Simulation summary

1. La2Ga3Ge in #187: r2SCAN interband ε2 (0.5 eV) 3.8, interband ε2 (0.75 eV) 4.5, interband ε2 (1 eV) 14, interband ε2 (1.25 eV) 29, interband ε2 (1.5 eV) 30, interband ε2 (2 eV) 18
2. Ti2CoGa3 in #194: r2SCAN interband ε2 (3 eV) 14, interband ε2 (5 eV) 12
3. Sc2Zr2CBi2 in #139: r2SCAN interband ε2 (0.5 eV) 41, interband ε2 (0.75 eV) 31, interband ε2 (1 eV) 32, interband ε2 (1.25 eV) 24, interband ε2 (1.5 eV) 10, interband ε2 (2 eV) 12
4. LaHfNi4Al2 in #187: r2SCAN interband ε2 (0.5 eV) 70, interband ε2 (0.75 eV) 35, interband ε2 (1 eV) 28, interband ε2 (1.25 eV) 20, interband ε2 (1.5 eV) 19, interband ε2 (2 eV) 18
5. ordered Mg0.5Zn0.5Pd in #123: r2SCAN interband ε2 (0.5 eV) 70, interband ε2 (0.75 eV) 29, interband ε2 (1 eV) 22, interband ε2 (1.25 eV) 17, interband ε2 (1.5 eV) 13, interband ε2 (2 eV) 10
6. ordered Sr0.5Ca0.5Pd in #123: r2SCAN interband ε2 (3 eV) 5.5, interband ε2 (5 eV) 3.7
7. LaRh2Ge2 in #139: r2SCAN interband ε2 (0.5 eV) 39, interband ε2 (0.75 eV) 27, interband ε2 (1 eV) 26, interband ε2 (1.25 eV) 22, interband ε2 (1.5 eV) 16, interband ε2 (2 eV) 15
8. La3Zn3Al in C2/m: r2SCAN interband ε2 (0.5 eV) 78, interband ε2 (0.75 eV) 61, interband ε2 (1 eV) 41, interband ε2 (1.25 eV) 35, interband ε2 (1.5 eV) 29, interband ε2 (2 eV) 22